First-principles data

At the LDA level, Ge2Sc2S5 (P-3m1) shows a lowest zone-centre optic mode frequency (negative when imaginary) of 35.27 cm⁻¹.
At the PBEsol+D3(BJ) level, beta-InSe (P63/mmc) shows a lowest zone-centre optic mode frequency (negative when imaginary) of 22.75 cm⁻¹.
According to MACE-MPA-0+D3(BJ) (machine-learned potential), InPO4 (#141) has a lowest zone-centre optic mode frequency (negative when imaginary) of 95.58 cm⁻¹.
According to PET-MAD-S 1.6 (machine-learned potential), Cd3PAs (#67) has a lowest zone-centre optic mode frequency (negative when imaginary) of -58.87 cm⁻¹.